FePS3 [C2/m], sheet, 1 layer / LDA / magnetic moment per atom: 0.75 Bohr magnetons per atom
Nb3V2N5 (niobium vanadium nitride) [Amm2] / GGA-PBEsol / DOS within ~0.2 eV of EF: 0.148 states/eV per atom
monoclinic HfO2 [P21/c], (010) surface, 5.2 Å film / GGA-PBEsol / ionization potential (IP): 3.89 eV
α-CaF2, v_F^× center, in the calcium-rich limit, using a cell of 24 atoms / GGA-PBE / energy of formation: 0.67 eV
ordered MgGe0.5Si0.5O3 [R3], Bi_Ge center, site fraction 1/4 / GGA-PBE / substitution energy: 4.04 eV
(110) zincblende GaN surface, 11.1 Å thin film / GGA-PBEsol / ionization potential (IP): 5.82 eV; vs observed: GaN (P63mc): ionisation energy 7.5 eV (p-type; sum of electron affinity and band gap)
scotlandite (PbSO3), (010) surface plane, 8.0 Å thin film / GGA-PBEsol / surface energy γ: 0.43 J/m2
K2NiF4-type RuBa2O4 [I4/mmm] / GGA-PBE / cell volume per atom: 15.8 Å3/atom
MgPbS2 (magnesium lead sulfide) [Pmmn], (010) surface plane, 11.4 Å thin film / GGA-PBE / ionization potential (IP): 4.66 eV
(11-20) CdGePAs surface [R3m], 10.2 Å thin film / r²SCAN / electron affinity χ: 4.75 eV
Na3Ag2Cl5 [Immm], neutral Ag vacancy, 30-atom cell, from the pure elements / GGA-PBEsol / energy of formation: 0.47 eV
Ca6HfO8 [Fm-3m], neutral O interstitial, 30-atom cell, from the pure elements / GGA-PBEsol / energy of formation: 0.79 eV